ordered Sr₀.₈Ca₀.₂Cl₂ [Immm] by hybrid DFT (HSE06) → net magnetic moment μ 0.00 μ_B/atom
Nb₃Se₄ [P6₃/m] by DFT (r2SCAN) → net magnetic moment μ 0.00 μ_B/atom
NiAs2O4 [P42/mbc] by r2SCAN+U → net magnetic moment μ 0.00 μ_B/atom
Mo₃TlSe₃ [P6₃/m] by DFT (r2SCAN) → net magnetic moment μ 0.00 μ_B/atom
ordered Cd₀.₇₅Zn₀.₂₅S [P4̄3m] by r2SCAN+rVV10 → net magnetic moment μ 0.00 μ_B/atom
Cu3Te2 [P4mm] by DFT (r2SCAN) → net magnetic moment μ 0.00 μ_B/atom
Sr2SnO4 [Cmce] by hybrid DFT (HSE06) → net magnetic moment μ 0.00 μ_B/atom
Co₅MgY₁₂ [Immm] by DFT (r2SCAN) → net magnetic moment μ 0.00 μ_B/atom
Pb5ZrTi4O15 [Cmm2] by r2SCAN+rVV10 → net magnetic moment μ 0.00 μ_B/atom
AlInZr [I4₁/amd] by DFT (PBEsol) → net magnetic moment μ 0.00 μ_B/atom
TiSc₁₆Ge₁₅O₅₆ [R3̄m] by DFT (r2SCAN) → net magnetic moment μ 0.00 μ_B/atom
Os₂TaSc [Fm3̄m] by DFT (r2SCAN) → net magnetic moment μ 0.00 μ_B/atom
Ir₃Mn [P6₃/mmc] by DFT (r2SCAN) → net magnetic moment μ 0.00 μ_B/atom
OsHf₅Sb₂ [I4/mcm] by DFT (r2SCAN) → net magnetic moment μ 0.00 μ_B/atom
Sc4C3 [I-43d] by HSE06+D3 → net magnetic moment μ 0.00 μ_B/atom
Al₃AgZr₁₂ [P4/mmm] by DFT (r2SCAN) → net magnetic moment μ 0.00 μ_B/atom
Hf₇MnSr₈N₁₆ [C2/m] by r2SCANh → net magnetic moment μ 0.00 μ_B/atom
In₂Ca₂O₅ [Ima2] by DFT (r2SCAN) → net magnetic moment μ 0.00 μ_B/atom
ScTm₇Pb₁₆Sb₈O₄₈ [C2] by r2SCANh (remark: 4f moments left out) → net magnetic moment μ 0.00 μ_B/atom
Ga₂Ca₃O₆ [P2₁/c] by DFT (r2SCAN) → net magnetic moment μ 0.00 μ_B/atom
ordered CdTe₀.₈S₀.₂ [R3m] by DFT (r2SCAN) → net magnetic moment μ 0.00 μ_B/atom
Sc2TeS2 [Fddd] by DFT (r2SCAN) → net magnetic moment μ 0.00 μ_B/atom
Sn₃S₄ [C2/m] by HSE06+D3 → net magnetic moment μ 0.00 μ_B/atom
Mo₂Ta₃ [R3̄m] by DFT (r2SCAN) → net magnetic moment μ 0.00 μ_B/atom